When Mg3ZnCd6S2Te8 (P1) is calculated with vdW-DF2 (remark: doubtful: it includes the strain energy of another functional's geometry), the formation energy is -0.67 eV per atom.

We ran DFT (PBEsol) on Hf4TiC5 (I4/m) and found that its density of states within about 0.4 eV of the Fermi level is 0.144 states/eV per atom.

When neutral hydrogen in an interstitial position in TaPtSSe3 (P3m1) (24-site supercell, all Δμ = 0 relative to the elemental phases) is calculated with rVV10, the formation energy is 0.24 eV.

We ran PET-OMat-S (machine-learned potential) on La6PSb5 (C2/m) and found that its bulk modulus is 53 GPa.